DFT results

| formula | symmetry | case | theory | remark | result |
|---|---|---|---|---|---|
| hydroxylated α-Al₂O₃(0001) substrate with 5.1 × 10¹⁴ terminal and 5.1 × 10¹⁴ bridging OH groups per cm² | - | surface O atom (bonded to 2 H; accepting an H bond from O, donating an H bond to F, donating an H bond to O; 0.2 Å above the adsorbate-free surface's top heavy atom) beside reacted HF (split into F (on Al) and H2O (with OH from the slab, with no bond to the surface)), coverage 0.73 × 10¹⁴ cm⁻² | r²SCAN on r²SCAN+rVV10 geometries | other products may be lower | net Bader charge of the oxygen atom in the ground state -1.31 e; Bader charge on O in the core-hole state, including the charge of the hole -0.86 e |
| α-cristobalite SiO₂(101) surface with 4.9 single silanol groups per nm² | - | surface O atom (bonded to Si, and to Sb of the adsorbate; 0.4 Å below the adsorbate-free surface's top heavy atom) beside the adsorbed product of the step O-SbBr2* + H2O → O-SbBr(OH)* + HBr (earlier: SbBr3 binds at O-H and loses Br as HBr), coverage 0.61 × 10¹⁴ cm⁻² | r²SCAN on r²SCAN+rVV10 geometries | the product may have lower forms; less sure, as electrons probably drifted into a level that the hole pulls down | Bader charge on O in the core-hole state, including the charge of the hole -0.85 e |
| hydroxyl-terminated wurtzite ZnO(0001) with bridging OH at a surface density of 5.6 nm⁻² | - | O atom (bonded to H and C, and to Zn of the surface; accepting an H bond from O, donating an H bond to O) of intact adsorbed acetylacetone (enol), coverage 0.92 × 10¹⁴ cm⁻² | r²SCAN on r²SCAN+rVV10 geometries | the slab has an unscreened polarization field; at best metastable, as a reacted form is lower; a bond of the surface opens | net Bader charge of the oxygen atom in the ground state -1.22 e; Bader charge on O in the core-hole state, including the charge of the hole -0.77 e; adsorbate's uptake of Bader electrons in response to core ionisation (overstates the charge transfer) 0.28 |
| monoclinic HfO2 | P21/c | Si on Hf's site next to interstitial Li, charge +1 | r²SCAN | - | mean Bader charge on 2 O atoms at 1.5 Å from the defect centre -1.49 e; Bader effective charge of an individual O atom at a distance of 2.0 Å from the defect center -1.36 e; Bader effective charge of an individual O atom at a distance of 2.5 Å from the defect center -1.46 e; mean net Bader charge of 2 oxygen atoms located 2.7 Å from the center of the defect (algebraically lower of 2 site types there) -1.46 e; q_Bader(O) for one atom 2.7 Å from the defect center (higher of 2 distinct values at this distance) -1.29 e; Bader effective charge of an individual O atom at a distance of 2.9 Å from the defect center -1.33 e |